First-principles data

Formula & Space group & Functional & Remark & E_mix (ref. Sr2CoMoO6 and Ca2CoMoO6, both I4/m) [meV per atom] \\
\hline
Ca1 Co1 Mo1 O6 Sr1 & I-4 & LDA & doubtful: it includes the strain energy of another functional's geometry & 3.997 \\